Calculated properties

tantalum segregated at the Ru(0001)∥Si-terminated 3C-SiC(111) coincidence interface, interfacial solute density of one atom per 0.76 nm², 4:3 surface cells in coincidence at 30°, SiC side strained by 1.4% and 1.4% by DFT-r2SCAN (remark: this method missed its lab check; an idealized interface, with no sites tried inside the SiC; a lower, rearranged form on a fracture surface isn't counted) -> solute-induced change in the work of separation per solute atom in the Rice-Wang model, solute on the Ru side after fracture (negative = embrittling) 0.50 eV, work of separation with solute minus that without, per area (solute on the Ru side of the fracture) 0.11 J m-2
Ru segregated at the Σ3 (111)[1-10] symmetric tilt grain boundary in fcc Cu, one segregated atom for every 0.66 nm² of boundary by RPBE (remark: only its sign in r2SCAN was checked against measurements) -> Rice-Wang change in work of separation per solute atom, solute at its most stable site on either fracture surface (negative if embrittling) 0.09 eV
P substitutional for Mo at the C11b MoSi2 (211) twin boundary, one segregated atom for every 0.85 nm² of boundary by DFT-r2SCAN (remark: not checked against measurements) -> Rice-Wang change in work of separation per solute atom, solute at its most stable site on either fracture surface (negative if embrittling) -2.72 eV, solute-induced change in work of separation, with the solute at its most stable site on either fracture surface -0.51 J m-2, solute segregation energy to the free surface of MoSi2, substitutional bulk reference, most favourable site on either fracture surface (negative favours segregation) -5.26 eV
θ-CuAl2 with Si substituted on Al sites at the (112)[1-10] symmetric tilt grain boundary, one segregated atom for every 0.83 nm² of boundary by DFT-PBEsol (remark: not checked against measurements; the fracture surfaces are metastable) -> free-surface minus interface segregation energy per solute atom (Rice-Wang, negative = embrittling), with the solute at its as-cleaved surface site -0.09 eV
N at the coincidence interface of Ru(0001) with N-terminated TiN(111), interfacial solute density of one atom per 1.01 nm², 16:13 surface cells in coincidence at 13.9°, TiN side strained by 0.3% and 0.3% by RPBE (remark: the same calculation in r2SCAN missed its lab check; an idealized interface, with no sites tried inside the TiN) -> change in ideal work of separation per segregant atom, Rice-Wang thermodynamic model, segregant on the TiN fracture surface (negative if embrittling) -1.08 eV
Ti at the Σ11 (113)[1-10] symmetric tilt grain boundary in bcc Mo, one solute atom per 0.99 nm² by DFT-r2SCAN (remark: only its sign was checked against measurements) -> Rice-Wang change in work of separation per solute atom, solute at its most stable site on either fracture surface (negative if embrittling) 0.24 eV, solute-induced change in work of separation, with the solute at its most stable site on either fracture surface 0.04 J m-2
Si at the Ir(111)/TiN(111) coincidence interface with N-terminated TiN, interfacial solute density of one atom per 1.02 nm², 16:13 surface cells in coincidence at 13.9°, TiN side strained by 0.8% and 0.8% by RPBE (remark: the same calculation in r2SCAN missed its lab check; an idealized interface, with no sites tried inside the TiN) -> solute-induced change in the work of separation per solute atom in the Rice-Wang model, solute on the Ir side after fracture (negative = embrittling) 0.12 eV
Al substituting for Si at the (110) twin boundary in MnP-type NiSi, one solute atom per 0.68 nm² by RPBE (remark: not checked against measurements; the fracture surfaces are metastable) -> free-surface minus interface segregation energy per solute atom (Rice-Wang, negative = embrittling), with the solute at its as-cleaved surface site 0.38 eV
Ti at the Rh(111)/3C-SiC(111) coincidence interface with Si-terminated SiC, interfacial solute density of one atom per 0.75 nm², 4:3 surface cells in coincidence at 30°, SiC side strained by 0.7% and 0.7% by DFT-PBEsol (remark: the same calculation in r2SCAN missed its lab check; an idealized interface, with no sites tried inside the SiC; the conductor would break within itself first) -> solute-induced change in the work of separation per solute atom in the Rice-Wang model, solute on the Rh side after fracture (negative = embrittling) -0.29 eV
interstitial H at the NiAl(110)/Si-terminated 3C-SiC(111) interface, interfacial solute density of one atom per 1.16 nm², 10:14 surface cells in coincidence at 10.9°, SiC side strained by 1.4% and -0.6% by RPBE (remark: the same calculation in r2SCAN missed its lab check; an idealized interface, with no sites tried inside the SiC) -> change in ideal work of separation per segregant atom, Rice-Wang thermodynamic model, segregant on the NiAl fracture surface (negative if embrittling) -0.49 eV
C on the Si site at the Si-terminated CoSi2(111)/Si-terminated 3C-SiC(111) coincidence interface, interfacial solute density of one atom per 1.10 nm², 9:13 surface cells in coincidence at 13.9°, SiC side strained by 1.5% and 1.5% by DFT-r2SCAN (remark: this method missed its lab check; an idealized interface, with no sites tried inside the SiC) -> change in ideal work of separation per segregant atom, Rice-Wang thermodynamic model, segregant on the CoSi2 fracture surface (negative if embrittling) 0.87 eV, change in work of separation per unit area, solute on the CoSi2 fracture surface 0.13 J m-2
S on the Ni site at the coincidence interface between NiAl(110) and Ta-terminated TaN(0001) in the WC structure, interfacial solute density of one atom per 1.51 nm², 13:20 surface cells in coincidence at 16.1°, TaN side strained by 1.5% and -0.6% by DFT-r2SCAN (remark: this method missed its lab check; an idealized interface, with no sites tried inside the TaN; the host has moments that may be an artifact; the conductor would break within itself first) -> change in ideal work of separation per segregant atom, Rice-Wang thermodynamic model, segregant on the TaN fracture surface (negative if embrittling) -3.41 eV, change in work of separation per unit area, solute on the TaN fracture surface -0.36 J m-2
Cl segregated at the Σ3 (111)[1-10] symmetric tilt grain boundary in fcc Rh, one segregated atom for every 0.75 nm² of boundary by DFT-r2SCAN (remark: only its sign was checked against measurements; the host has moments that may be an artifact) -> Rice-Wang change in work of separation per solute atom, solute at its most stable site on either fracture surface (negative if embrittling) -4.87 eV, solute-induced change in work of separation, with the solute at its most stable site on either fracture surface -1.04 J m-2
interfacial W in the Mo(110)/N-TiN(111) coincidence interface (N-terminated TiN), interfacial solute density of one atom per 0.98 nm², 14:13 surface cells in coincidence at 0.8°, TiN side strained by 0.2% and -2.7% by RPBE (remark: the same calculation in r2SCAN missed its lab check; an idealized interface, with no sites tried inside the TiN; the fracture surfaces are metastable) -> solute-induced change in the work of separation per solute atom in the Rice-Wang model, solute on the Mo side after fracture (negative = embrittling) 0.00 eV
Si solute atom in the Σ9 (114)/[1-10] symmetric tilt GB of face-centred cubic Ir, one segregated atom for every 1.25 nm² of boundary by RPBE (remark: only its sign in r2SCAN was checked against measurements; the parted cell's thin grains changed as it relaxed) -> free-surface minus interface segregation energy per solute atom (Rice-Wang, negative = embrittling), with the solute at its as-cleaved surface site -0.27 eV
Co at the (10-12)[1-210] symmetric tilt grain boundary of hcp Ru, one segregated atom for every 0.69 nm² of boundary by DFT-PBEsol (remark: only its sign in r2SCAN was checked against measurements) -> Rice-Wang change in work of separation per solute atom, solute at its most stable site on either fracture surface (negative if embrittling) 0.39 eV